DFT results

Formula; Symmetry; Theory; Atomic volume [A^3/atom]
ordered ZrGe0.5Si0.5O4; C2/m, No. 12; SevenNet-0 (machine-learned potential); 11.0